DFT results

When Cd4MgTe5 (R3m) is calculated with r2SCAN+rVV10 shifted to the HSE06 gap, the no(589 nm) is 2.93 and the nc(589 nm) is 2.92.
We ran r2SCAN+U shifted to the HSE06 gap on Mg30NiCrO32 (P4/mmm) and found that its no(589 nm) is 1.71 and its nc(589 nm) is 1.72.
When RbLiPuS3 (P21/m) is calculated with r2SCAN+rVV10 shifted to the HSE06 gap, the index of refraction at 21° to the a-axis for a wavelength of 589 nm is 2.12, the refractive index (589 nm, 38° from c) is 2.61 and the refractive index at 589 nm for light polarized along b is 2.53.
When C15H23AlSi (P-1) is calculated with r2SCAN+rVV10 shifted to the HSE06 gap, the index of refraction at 38° to the a-axis for a wavelength of 589 nm is 1.66, the refractive index at 589 nm for light polarized at 14° to b is 1.79 and the refractive index (589 nm, 22° from c) is 1.94.
When Cd2ZrF8·6H2O (C2/c) is calculated with r2SCAN+rVV10 shifted to the HSE06 gap, the refractive index (589 nm, 19° from c) is 1.52, the refractive index at 589 nm for light polarized along b is 1.52 and the index of refraction at 41° to the a-axis for a wavelength of 589 nm is 1.53.
We ran r2SCAN+rVV10 shifted to the HSE06 gap on TaTcS4 (Pm) and found that its refractive index at 589 nm approximately along c* is 3.14, its index of refraction at 5° to the a-axis for a wavelength of 589 nm is 4.18 and its refractive index at 589 nm for light polarized along b is 5.03.
We ran r2SCAN+rVV10 shifted to the HSE06 gap on C30H24N6 (P-1) and found that its refractive index at 589 nm for light polarized at 41° to b is 1.71, its refractive index (589 nm, 16° from c) is 1.91 and its index of refraction at 40° to the a-axis for a wavelength of 589 nm is 3.07.
We ran r2SCAN+U shifted to the HSE06 gap on CdCrF6 (R-3) and found that its no(589 nm) is 1.64 and its nc(589 nm) is 1.65.
We ran r2SCAN+U shifted to the HSE06 gap on U2O(PO4)2 (Cmce) and found that its index of refraction along a at a wavelength of 589 nm is 1.70, its refractive index at 589 nm for light polarized along b is 1.80 and its nc(589 nm) is 1.75.
When NaCaMgFeSi4O12 (C2) is calculated with r2SCAN+U shifted to the HSE06 gap, the refractive index (589 nm, 19° from c) is 1.70, the refractive index at 589 nm for light polarized along b is 1.72 and the index of refraction at 36° to the a-axis for a wavelength of 589 nm is 1.74.
We ran r2SCAN+U+rVV10 shifted to the HSE06 gap on TiCs3Br6 (C2/c) and found that its refractive index (589 nm, 35° from c) is 1.76, its index of refraction at 35° to the a-axis for a wavelength of 589 nm is 1.77 and its refractive index at 589 nm for light polarized along b is 1.78.
We ran r2SCAN shifted to the HSE06 gap on CdAuO2 (P-1) and found that its index of refraction at 38° to the a-axis for a wavelength of 589 nm is 2.33, its refractive index at 589 nm for light polarized at 50° to b is 2.69 and its refractive index (589 nm, 11° from c) is 2.75.